Computed values

| crystal | symmetry | system | method | result |
|---|---|---|---|---|
| Al2 Ca1 O6 Zr1 | #155 | - | HSE06 | calculated energy band gap 5.23 eV |
| GeSnI4 | - | sheet | PBE | ΔHf -0.57 eV/atom |